First-principles data

r²SCAN predicts that L21 Mn2VSi has a log moment slope with log volume of 2.32 and a hydrostatic bulk modulus of 254 GPa. r²SCAN predicts that TaVCr (Imma) has an elastic constant (C44) of 111 GPa, an elastic constant (C55) of 91.7 GPa and an elastic constant (C66) of 95.5 GPa. r²SCAN+rVV10 gives potassium indium iodide (KInI2) (P4/mmm, no. 123) a band centre from the valence band top (filled shells, I 5p) of -2.70 eV. r²SCAN predicts that MnPt2Au intermetallic (P4/mmm, no. 123) has a bulk modulus of 196 GPa.